Simulation summary

Li3InGa (R3m)
functional: DFT-PBE
E_f: -0.31 eV atom⁻¹

W2MoS3Se3 (Cm)
functional: PBE+D3(BJ)
E_f: -0.79 eV atom⁻¹

ordered Cd0.5Hg0.5S (Pmn21)
functional: DFT-r2SCAN
remark: doubtful
E_f: -0.49 eV atom⁻¹

HfTiGe2Si2 (F222)
functional: PET-OMat-S (machine-learned potential)
E_f: -0.43 eV atom⁻¹

ordered Cd0.5Zn0.5Cl2 (C2/m)
functional: PBE+D3(BJ)
E_f: -1.17 eV atom⁻¹

AlIn5P3As3 (Pm)
functional: PET-OMAD-S (machine-learned potential)
E_f: -0.24 eV atom⁻¹

ordered GeSe0.5S0.5 (Pmc21)
functional: DFT-r2SCAN
remark: doubtful: it includes the strain energy of another functional's geometry
E_f: -0.22 eV atom⁻¹

Sc3AlIn2N6 (Pmm2)
functional: SevenNet-l3i5 (machine-learned potential)
E_f: -0.99 eV atom⁻¹

Y2Sc3N5 (Immm)
functional: MACE-MPA-0 (machine-learned potential)
E_f: -1.82 eV atom⁻¹

B3N2P (Cm)
functional: DFT (LDA)
remark: doubtful: it includes the strain energy of another functional's geometry
E_f: -0.71 eV atom⁻¹

KY2AgO4 (C2/m)
functional: DFT-PBEsol
E_f: -2.50 eV atom⁻¹

tantalum hemicarbide (Ta2C) (R-3m)
functional: r²SCAN+SOC
remark: doubtful: it includes the strain energy of another functional's geometry
E_f: -0.58 eV atom⁻¹
measured: Ta2C (P-3m1): formation enthalpy -51 kcal/mol (298 K)

GaB2P3 (Cmc21)
functional: DFT-r2SCAN
remark: doubtful: it includes the strain energy of another functional's geometry
E_f: -0.29 eV atom⁻¹

CoNi2Si6 (Immm)
functional: DFT-PBEsol
E_f: -0.52 eV atom⁻¹

Mg2Cd2SeS3 (Cm)
functional: DFT-PBEsol
E_f: -0.99 eV atom⁻¹

CdMg2O3 (R3)
functional: DFT-r2SCAN
E_f: -2.31 eV atom⁻¹

Li4Zn4As3P (P-43m)
functional: DFT-r2SCAN
E_f: -0.63 eV atom⁻¹

tin dioxide (SnO2) (P3121)
functional: DFT-r2SCAN
remark: doubtful: it includes the strain energy of another functional's geometry
E_f: -1.51 eV atom⁻¹
measured: SnO2 (tetragonal, P42/mnm): formation enthalpy -580.7 kJ/mol, or -2.006 eV/atom (298 K)

ordered In0.8Ga0.2P (Imm2)
functional: DFT-PBEsol
E_f: -0.24 eV atom⁻¹

InAl2P2As (P3m1)
functional: PET-MAD-S 1.6 (machine-learned potential)
E_f: -0.56 eV atom⁻¹

EuAg4Au (Cmmm)
functional: MACE-MPA-0 (machine-learned potential)
E_f: -0.25 eV atom⁻¹

Ga8Te2SeS5 (P3m1)
functional: r²SCAN+D4
remark: doubtful: it includes the strain energy of another functional's geometry
E_f: -0.65 eV atom⁻¹

Pt2Si (P-62m)
functional: PET-OMat-S (machine-learned potential)
E_f: -0.62 eV atom⁻¹
measured: Pt2Si (I4/mmm): formation enthalpy -213 kJ/mol (298 K)

Hf3WO8 (P1)
functional: DFT-PBEsol
E_f: -3.17 eV atom⁻¹